DFT results

With GGA-PBEsol, we obtain for β-ErH2 (space group Fm-3m, #225) ((110) plane strained biaxially by +2%, remaining dimensions unchanged) a mean distance to the nearest neighbour of 2.252 Å, a shortest distance from H to its first shell of neighbours of 2.252 Å and a longest distance from H to its first shell of neighbours of 2.265 Å.
With GGA-PBEsol, we obtain for Hf4Cr (space group I4/m) (on the lattice of Ta4Cr) a mean distance to the nearest neighbour of 2.617 Å and a mean distance from the Hf site to its 14 nearest neighbours of 2.977 Å.
With HSE, we obtain for RbK5P2 (space group P3m1) (+1.5% biaxial strain in the (0001) plane, other dimensions held) a mean distance to the nearest neighbour of 3.346 Å, a shortest distance from K to its first shell of neighbours of 3.292 Å and a longest distance from K to its first shell of neighbours of 3.798 Å.
With r²SCAN, we obtain for wurtz-stannite Cu2ZnSiS4 ((001) plane strained biaxially by +1.5%, remaining dimensions unchanged) a mean distance to the nearest neighbour of 2.216 Å, a shortest distance from Cu to its first shell of neighbours of 2.295 Å and a longest distance from Cu to its first shell of neighbours of 2.336 Å.
With r²SCAN, we obtain for Mg2ZrPt3 (space group P4/mmm) (on the lattice of Mg2TaPt3) a mean distance to the nearest neighbour of 2.749 Å and a mean distance from the Zr site to its 12 nearest neighbours of 2.882 Å.
With HSE, we obtain for Al4 As4 Ga2 N1 P1 (space group Cm, #8) (+1.5% shear, axes [001] and [010]) a mean distance to the nearest neighbour of 2.207 Å, a shortest distance from Al to its first shell of neighbours of 1.926 Å and a longest distance from Al to its first shell of neighbours of 2.422 Å.
Calculations on Mg1 O1 (space group Fm-3m, #225) (+4.5% shear, axes [001] and [110]) with r²SCAN yield a mean distance to the nearest neighbour of 2.102 Å, a shortest distance from Mg to its first shell of neighbours of 2.102 Å and a longest distance from Mg to its first shell of neighbours of 2.103 Å.
Calculations on S1 Se3 Si1 Sn1 (space group P3m1, #156) (keeping the SnGeSSe3 lattice) with r2SCAN+D3(BJ) yield a mean distance to the nearest neighbour of 2.568 Å and a mean distance from the Si site to its 6 nearest neighbours of 2.528 Å.
Calculations on InGa4P3As2 (space group Imm2) (on the lattice of InAl4P3As2) with HSE yield a mean distance to the nearest neighbour of 2.400 Å and a mean distance from the Ga site to its 4 nearest neighbours of 2.419 Å.
Calculations on TiPtHg (space group P4/nmm) (+3.6% shear strain between [100] and [001]) with r²SCAN yield a mean distance to the nearest neighbour of 2.730 Å, a shortest distance from Pt to its first shell of neighbours of 2.615 Å and a longest distance from Pt to its first shell of neighbours of 2.970 Å.
Calculations on Ga3 Mg2 Ru1 (space group R-3m, #166) ((0001) plane strained biaxially by -3%, remaining dimensions unchanged) with r²SCAN yield a mean distance to the nearest neighbour of 2.662 Å, a shortest distance from Ga to its first shell of neighbours of 2.537 Å and a longest distance from Ga to its first shell of neighbours of 3.016 Å.
With r²SCAN, we obtain for Cu2 Ge1 Te4 Zn1 (space group I-4, #82) ((001) plane strained biaxially by -1.5%, remaining dimensions unchanged) a mean distance to the nearest neighbour of 2.554 Å, a shortest distance from Te to its first shell of neighbours of 2.530 Å and a longest distance from Te to its first shell of neighbours of 2.623 Å.
Calculations on Be2 Se4 Te1 Zn3 (space group R3m, #160) ((11-20) plane strained biaxially by -3%, remaining dimensions unchanged) with HSE yield a mean distance to the nearest neighbour of 2.325 Å, a shortest distance from Be to its first shell of neighbours of 2.169 Å and a longest distance from Be to its first shell of neighbours of 2.388 Å.
With r²SCAN, we obtain for columbite-type SnO2 (+3.6% shear, axes [010] and [100]) a mean distance to the nearest neighbour of 2.030 Å, a shortest distance from Sn to its first shell of neighbours of 2.022 Å and a longest distance from Sn to its first shell of neighbours of 2.139 Å.
Calculations on Cs3Rb2CuSb2 (space group R-3m) (+1.5% shear strain between [0001] and [11-20]) with r²SCAN yield a mean distance to the nearest neighbour of 3.296 Å, a shortest distance from Cs to its first shell of neighbours of 3.723 Å and a longest distance from Cs to its first shell of neighbours of 4.584 Å.
Calculations on AgScSe2 (space group I-42d) (on the lattice of AgInSe2) with r²SCAN yield a mean distance to the nearest neighbour of 2.606 Å and a mean distance from the Sc site to its 4 nearest neighbours of 2.578 Å.
Calculations on RbTaO3 (space group Pm-3m) (on the lattice of KTaO3) with HSE yield a mean distance to the nearest neighbour of 2.159 Å and a mean distance from the Rb site to its 12 nearest neighbours of 2.820 Å.
With r²SCAN, we obtain for chalcopyrite MgSiAs2 ((110) plane strained biaxially by -3%, remaining dimensions unchanged) a mean distance to the nearest neighbour of 2.375 Å, a shortest distance from As to its first shell of neighbours of 2.316 Å and a longest distance from As to its first shell of neighbours of 2.566 Å.
With r2SCAN+rVV10, we obtain for Ni2S (space group Cmcm) (on the lattice of Ni2Se) a mean distance to the nearest neighbour of 2.159 Å and a mean distance from the S site to its 4 nearest neighbours of 2.162 Å.
With r²SCAN, we obtain for Ge1 Hf1 O8 Zr2 (space group Cmm2, #35) (keeping the HfTi2GeO8 lattice) a mean distance to the nearest neighbour of 1.908 Å and a mean distance from the Zr site to its 6 nearest neighbours of 2.029 Å.
Calculations on Co1 Fe1 Ni2 (space group P4/mmm, #123) ((001) plane strained biaxially by +2%, remaining dimensions unchanged) with r²SCAN yield a mean distance to the nearest neighbour of 2.511 Å, a shortest distance from Fe to its first shell of neighbours of 2.511 Å and a longest distance from Fe to its first shell of neighbours of 2.522 Å.
Calculations on Al1 Cd4 In1 Pt2 (space group P-6m2, #187) (keeping the Mg4Pt2InAl lattice) with r²SCAN yield a mean distance to the nearest neighbour of 2.687 Å and a mean distance from the Cd site to its 11 nearest neighbours of 2.945 Å.
Calculations on Ca4 Pb1 Te5 (space group I4/mmm, #139) (+5.4% shear, axes [100] and [001]) with HSE yield a mean distance to the nearest neighbour of 3.192 Å, a shortest distance from Ca to its first shell of neighbours of 3.181 Å and a longest distance from Ca to its first shell of neighbours of 3.226 Å.
Calculations on Ba1 Ge1 Zn1 (space group P6_3/mmc, #194) ((0001) plane strained biaxially by +2.4%, remaining dimensions unchanged) with r²SCAN yield a mean distance to the nearest neighbour of 2.937 Å, a shortest distance from Zn to its first shell of neighbours of 2.615 Å and a longest distance from Zn to its first shell of neighbours of 2.615 Å.
Calculations on Mo3 Ta2 V1 (space group P4/mmm, #123) (keeping the Ta2NbMo3 lattice) with r²SCAN yield a mean distance to the nearest neighbour of 2.771 Å and a mean distance from the V site to its 8 nearest neighbours of 2.737 Å.
With r²SCAN, we obtain for Al3 In3 N1 P5 (space group P3m1, #156) (ε = +1.5% along [1-100], all other strain components zero) a mean distance to the nearest neighbour of 2.347 Å, a shortest distance from N to its first shell of neighbours of 2.173 Å and a longest distance from N to its first shell of neighbours of 2.368 Å.
Calculations on Ga3PAsSb (space group P3m1) (on the lattice of In3PAsSb) with r²SCAN yield a mean distance to the nearest neighbour of 2.613 Å and a mean distance from the Ga site to its 4 nearest neighbours of 2.684 Å.
Calculations on P2 Pb1 Zn1 (space group I-42d, #122) ((001) plane strained biaxially by +3%, remaining dimensions unchanged) with r²SCAN yield a mean distance to the nearest neighbour of 2.490 Å, a shortest distance from Pb to its first shell of neighbours of 2.665 Å and a longest distance from Pb to its first shell of neighbours of 2.665 Å.
With r²SCAN, we obtain for In1 K1 O2 (space group R-3m, #166) (keeping the KLuO2 lattice) a mean distance to the nearest neighbour of 2.378 Å and a mean distance from the In site to its 6 nearest neighbours of 2.249 Å.
Calculations on In4GaAsBi4 (space group R3m) (on the lattice of In4GaAsSb4) with r²SCAN yield a mean distance to the nearest neighbour of 2.723 Å and a mean distance from the Bi site to its 4 nearest neighbours of 2.794 Å.
Calculations on As2 Ni1 (space group C2/c, #15) (keeping the PdAs2 lattice) with r²SCAN yield a mean distance to the nearest neighbour of 2.404 Å and a mean distance from the Ni site to its 4 nearest neighbours of 2.417 Å.
With r²SCAN, we obtain for Al3 B1 N3 P1 (space group P3m1, #156) (keeping the Ga3BN3P lattice) a mean distance to the nearest neighbour of 1.864 Å and a mean distance from the Al site to its first shell of neighbours of 1.934 Å.